Computed values

the Ne–Xe pair (neutral atoms, isolated) (head-on impact, CM-frame energies, lowest electronic state obtained) was studied in scalar-relativistic PBE0 (remark: the same calculation in r2SCAN missed its lab check on noble gases' repulsion below 80 eV), where its distance of closest approach (at 1000 eV) equals 0.508 Å and its distance of closest approach (at 3000 eV) equals 0.3375 Å.
Within ωB97M-V/SMD//B3LYP-D4, the first transition state in the aqueous cleavage of the Si-N bond of Si(OH)3-NHSiH3 (a cluster model of silicon nitride) by OH⁻ with N(CH3)4⁺ (3 further explicit waters, etchant at 1 mol/L, its parts already together, associative path; at this point: Si-O forms) is found to have a Si-N Wiberg bond order (bond to the leaving group) of 0.75, an intrinsic atomic orbital charge on the central Si of 1.85 e, an intrinsic atomic orbital charge on the leaving N of -1.19 e and a Si-O Wiberg bond order (forming bond) of 0.19.
Within ωB97M-V//ωB97X-D3(BJ), the gas-phase dissociative electron attachment e⁻ + TaCl4(OSiMe3) → TaCl3(OSiMe3) + Cl⁻ (remark: not checked against measurements) is found to have a thermochemical threshold energy at 0 K of 0.32 eV.
The reaction In(C2H5)2* + F* + Zn(C2H5)2(g) → In(C2H5)3* + ZnF(C2H5)(g) at a top In atom (originally bonded to 3 O and 3 F) on fluorinated bixbyite In2O3(111), F areal density 3.4 × 10¹⁴ cm⁻² (1.78 nm² surface cell) was studied in rev-vdW-DF2//r2SCAN+rVV10 (remark: not checked against measurements; a state may be metastable), where its reaction energy of the ligand's uptake equals 1.08 eV.
Within r²SCAN, an O atom (bonded to 3 Ga; 1.82 Å from the defect) at interstitial H (charge -1; as a hydroxyl; nearest metals Ga at 2.2 Å, Ga at 2.3 Å, Ga at 2.6 Å, Zn at 2.7 Å and Ga at 2.8 Å) in a-InGaZnO4 cooled at a rate of 270 × 10¹² K/s (remark: such values missed their lab check; a learned potential made the glass; metals trap two of the electrons, and in HSE06 such forms are almost never as stable as charge +1; includes a lasting rearrangement of the glass) is found to have a quadrupole coupling C_Q of ¹⁷O of 4.28 MHz and a field-gradient asymmetry η of 0.60.
An O atom (bonded to 2 In and 1 Ga; to 3 In and 1 Ga without the defect; 2.92 Å from the defect) at interstitial H (charge +1; as a hydroxyl; nearest metals In at 2.4 Å, Ga at 2.7 Å, In at 2.7 Å, In at 2.8 Å and In at 2.9 Å) in a-In-Ga-O (cation ratio In:Ga = 3:1) was studied in HSE06 on r2SCAN geometries (remark: such values missed their lab check; a learned potential made the glass), where its quadrupole coupling C_Q of ¹⁷O equals 3.14 MHz.
An O atom (bonded to 2 In and 1 Ga; 3.47 Å from the defect) at interstitial H (charge +1; as a hydroxyl; nearest metals Ga at 2.4 Å, Ga at 2.5 Å, Ga at 2.5 Å, Ga at 2.7 Å and In at 3.2 Å) in amorphous indium gallium zinc oxide with an atomic ratio of In:Ga:Zn = 1:3:2 was studied in r²SCAN (remark: not checked against measurements; a learned potential made the glass; without the cell's charged background, about 0.2 eV higher per unit of positive charge; with the core hole its sign may differ), where its initial-state O 1s binding-energy shift (relative to its element's mean in the defect-free film) equals -0.46 eV and its initial-state O 1s binding-energy shift (relative to the same atom without the defect) equals 0.18 eV.
Within r2SCAN+rVV10, aniline adsorbed on amorphous HfO2 with 6.7 OH per nm² (molecular adsorption, coverage 0.84 nm⁻²) (remark: one small patch, and a learned potential made the glass) is found to have a net Bader charge on the adsorbate of 0.04 e and a vacuum level shift on adsorption of -0.45 eV.